With PBE, we obtain for the NiCoGeSi (1 0 0) surface [P21] (d_slab = 13.7 Å) a specific surface energy of 0.84 J/m2.
Calculations on the PtIrSi2 (0 0 1) surface [P21/m] (d_slab = 18.1 Å) with SevenNet-0 (machine-learned potential) yield a specific surface energy of 0.92 J/m2.
Calculations on the (010) surface of Mo3Al [Immm] (6.6 Å film) with SevenNet-l3i5 (machine-learned potential) yield a specific surface energy of 2.30 J/m2.
With PBEsol, we obtain for the orthorhombic WP2 (0 1 0) surface (d_slab = 16.7 Å) a specific surface energy of 1.72 J/m2.
With rVV10, we obtain for the VGeSn (0 1 0) surface [Fdd2] (d_slab = 11.2 Å) (remark: doubtful: it includes the strain energy of another functional's geometry) a specific surface energy of 0.87 J/m2.
Calculations on the ordered In0.5Ga0.5Sb (11-20) surface [P3m1] (d_slab = 9.1 Å) with r²SCAN yield a specific surface energy of 0.39 J/m2.
Calculations on the Ni3Co (1 0 0) surface [I4/mmm] (d_slab = 5.2 Å) with MEAM (force field) yield a specific surface energy of 1.94 J/m2.
Calculations on the ordered Sc0.5Al0.5N (11-20) surface [P3m1] (d_slab = 5.0 Å) with revPBE (remark: doubtful: it includes the strain energy of another functional's geometry) yield a specific surface energy of 1.53 J/m2.